{"formula": "bare monoclinic HfO2(-111)", "case": "ordered monolayer of the sulfonic acid C4H10O3S (R-SO3H → RSO3* + H*, R = butyl, H* on a surface anion), 2.29 molecules per nm², 1 per cell", "xc": "rev-vdW-DF2", "remark": "not checked against measurements", "reaction energy per molecule (from the uncoated surface and the gas, negative if favourable) [eV]": -3.40, "reaction energy per area (from the uncoated surface and the gas, negative if favourable) [eV/nm²]": -7.8}
{"formula": "clean Ru(0001)", "case": "ordered monolayer of the carboxylic acid C5H10O2 (R-COOH → RCOO* + ½ H2, R = butyl), 3.97 molecules/nm², 1 per cell", "xc": "BEEF-vdW on rev-vdW-DF2 geometries", "remark": "not checked against measurements", "reaction energy per molecule (from the uncoated surface and the gas, negative if favourable) [eV]": -1.24, "work function of the uncoated surface [eV]": 5.23}
{"formula": "clean Cu(100)", "case": "ordered monolayer of the sulfonic acid C18H38O3S (R-SO3H → RSO3* + ½ H2, R = octadecyl), 4.51 molecules/nm², 2 per cell", "xc": "optB88-vdW on rev-vdW-DF2 geometries", "remark": "not checked against measurements", "reaction energy per molecule (from the uncoated surface and the gas, negative if favourable) [eV]": -3.60}
{"formula": "bare α-Al2O3(0001)", "case": "ordered monolayer of the phosphonic acid C11H23O3P (R-PO(OH)2 → RPO3H* + H*, R = undec-10-enyl, H* on a surface anion), 3.41 molecules per nm², 2 per cell", "xc": "rev-vdW-DF2", "remark": "not checked against measurements; protons moved, so the layer isn't quite the equation's product; includes a rearrangement of the surface", "reaction energy per molecule (from the uncoated surface and the gas, negative if favourable) [eV]": -4.33, "reaction energy per area (from the uncoated surface and the gas, negative if favourable) [eV/nm²]": -14.8}
{"formula": "bare Mo(110)", "case": "ordered monolayer of the phosphonic acid C6H7O3P (R-PO(OH)2 → RPO3* + H2, R = phenyl), 4.77 molecules per nm², 2 per cell", "xc": "optB88-vdW on rev-vdW-DF2 geometries", "remark": "not checked against measurements", "reaction energy per molecule (from the uncoated surface and the gas, negative if favourable) [eV]": -3.52}
{"formula": "clean Co(0001)", "case": "ordered monolayer of the phosphonic acid C4H11O3P (R-PO(OH)2 → RPO3* + H2, R = butyl), 4.76 molecules/nm², 1 per cell", "xc": "optB88-vdW on rev-vdW-DF2 geometries", "remark": "not checked against measurements", "reaction energy per molecule (from the uncoated surface and the gas, negative if favourable) [eV]": -1.99}
{"formula": "hydroxylated α-cristobalite SiO2(101) with 4.9 OH/nm² as single silanols", "case": "ordered monolayer of the silanetriol C6H7F9O3Si (O-H* + R-Si(OH)3 → O-Si(OH)2R* + H2O, R = 1H,1H,2H,2H-perfluorohexyl), 2.45 molecules/nm², 1 per cell", "xc": "optB88-vdW on rev-vdW-DF2 geometries", "remark": "not checked against measurements; the silanes aren't cross-linked", "reaction energy per molecule (from the uncoated surface and the gas, negative if favourable) [eV]": -1.51}
{"formula": "clean W(110)", "case": "ordered monolayer of the carboxylic acid C7H6O2 (R-COOH → RCOO* + ½ H2, R = phenyl), 3.54 molecules/nm², 1 per cell", "xc": "rev-vdW-DF2", "remark": "not checked against measurements; a carboxylate has bent over, and binds through its carbon too", "reaction energy per molecule (from the uncoated surface and the gas, negative if favourable) [eV]": -2.57, "reaction energy per area (from the uncoated surface and the gas, negative if favourable) [eV/nm²]": -9.1}
{"formula": "clean TiN(100)", "case": "ordered monolayer of the phosphonic acid C8H19O3P (R-PO(OH)2 → RPO3H* + ½ H2, R = octyl), 4.48 molecules/nm², 2 per cell", "xc": "BEEF-vdW on rev-vdW-DF2 geometries", "remark": "not checked against measurements", "reaction energy per molecule (from the uncoated surface and the gas, negative if favourable) [eV]": -3.10, "work function of the uncoated surface [eV]": 3.14}
{"formula": "bare anatase TiO2(101)", "case": "ordered monolayer of the sulfonic acid C8H18O3S (R-SO3H → RSO3* + H*, R = octyl, H* on a surface anion), 2.58 molecules per nm², 1 per cell", "xc": "r2SCAN+rVV10 on rev-vdW-DF2 geometries", "remark": "not checked against measurements", "reaction energy per molecule (from the uncoated surface and the gas, negative if favourable) [eV]": -2.69}
{"formula": "clean Au(111)", "case": "ordered monolayer of the thiol C11H25NS (R-SH → RS* + ½ H2, R = 11-aminoundecyl), 4.58 molecules/nm², 1 per cell", "xc": "rev-vdW-DF2", "remark": "not checked against measurements; without the metal adatoms that real thiolates bind; without the herringbone reconstruction", "reaction energy per molecule (from the uncoated surface and the gas, negative if favourable) [eV]": -1.54, "reaction energy per area (from the uncoated surface and the gas, negative if favourable) [eV/nm²]": -7.0}